First-principles data

Calculations on GdMnRuH<sub>6</sub> in F-43m, no. 216 with r²SCAN yield a mass density of 6.50 g/cc, a ΔE vs. competing phases of -5 meV per atom, an energy of cohesion of 3.43 eV per atom and a DOS(E<sub>F</sub>) of 0.23 per eV per atom.

Calculations on Rb2PdF6 in Fm-3m with HSE yield a heat of formation of -2.20 eV per atom.